DFT results

At the hybrid DFT (HSE06) level, Mo2AsP2 [Cm] shows a density of states within about 0.4 eV of the Fermi energy of 0.186 states/eV per atom.